{"compound": "MgCaSbCl", "space_group": "R-3m", "system": "on the lattice of CaMgAsCl", "method": "HSE06+D3", "calculated band gap [eV]": 1.89}
{"compound": "LiZr5", "space_group": "P4/mmm", "method": "DFT-HSE06", "calculated band gap [eV]": 0.00}